Calculated properties

MoWTe$_3$Se in P3m1 / r²SCAN+rVV10 / gap slope with pressure: 38.3 meV/GPa / computed gap slope with log volume: -1.35 eV / computed least direct gap slope with log volume: -1.35 eV / hydrostatic bulk modulus: 35.2 GPa
NiBiF$_5$ in C2/c / r²SCAN+U / gap slope with pressure: -4.6 meV/GPa / computed gap slope with log volume: 0.41 eV / log moment slope with log volume: 0.02 / hydrostatic bulk modulus: 88.2 GPa